[r2SCAN] Li3Mn3Ge2 [P-4m2]: largest atomic magnetic moment = 3.90 μB, Js = 0.00 T, absolute value of the spin polarization at EF = 0.00 %, energetic preference for ferromagnetism over the lowest-lying alternative ordering = -124 meV per magnetic atom
[r2SCAN's bands fitted to HSE06's (with spin-orbit coupling)] strontium peroxide [Pna21, orthorhombic]: bandgap of the input band structure (HSE06 with spin-orbit coupling, negative if the bands overlap) = 5.42 eV
[r2SCAN+rVV10] InSb2S4Cl [C2/m, monoclinic]: bulk modulus = 18 GPa
[r2SCAN+U] SnTi2Cu2O8 [C2/m, monoclinic]: lowest optical phonon frequency ω_opt(Γ) = 59 cm⁻¹
[r2SCAN] Be7MgO8 [P3m1, trigonal]: bulk modulus = 205 GPa
[r2SCAN+D4] TiSe7 [P21/m, monoclinic], (10-2) surface plane: surface energy = 0.1 J/m^2
[HSE06] PtBa [Fm-3m, cubic]: static dielectric constant ε0 = 28
[r2SCAN] Li5TaO5 [C2/m], (010) surface: VBM depth below vacuum = 5.7 eV
[r2SCAN] Pt2B [P42/mnm, tetragonal]: theoretical energy band gap = 0.0 eV
[r2SCAN, at 300 K with vibrations] Hf2Rh5PtB [Cm]: r2SCAN volume at 300 K including vibrational effects = 14.59 Å3/atom
[r2SCAN+rVV10] In2AsP [I-42d, tetragonal], temperature: 300: lattice thermal conductivity along [001] at 300 K obtained by solving the BTE with r2SCAN force constants = 34.38 W/(m·K)
[r2SCAN] Bi4O4TeCl2 [I4/mmm]: G-modulus = 33 GPa, Young's modulus of elasticity = 83 GPa
[r2SCAN] AlOs4Si3 [P4/mmm, tetragonal], (111) surface plane: surface energy = 2.4 J/m^2
[HSE06 with spin-orbit coupling] PbBa2 [Fm-3m, cubic]: HSE06 band gap including spin–orbit coupling = 0.08 eV, E_inv (HSE06, negative for inverted bands) = 0.18 eV, topological energy gap from the HSE06 hybrid functional = 0.00 eV
[r2SCAN+rVV10] BaCu2SiTe4 [Cc]: bulk modulus = 35 GPa
[r2SCAN] ScHfTi [P-6m2]: crystal density = 7.17 g/cm3, E_compound − E_competing phases = 115 meV/atom, E_coh = 4.92 eV per atom, Fermi-level density of states = 0.96 per eV per atom